With r2SCAN, we obtain for Hf5Cu3 (P4/mmm) an elastic stiffness C11 of 203 GPa, an elastic stiffness C12 of 72.9 GPa, an elastic stiffness C13 of 103 GPa, an elastic stiffness C33 of 173 GPa, an elastic stiffness C44 of 67.0 GPa and an elastic stiffness C66 of 51.8 GPa.

Calculations on Sn5SbSe4 (I4/m) with r2SCAN+rVV10 yield an atomic volume of 27.1 Å³ per atom.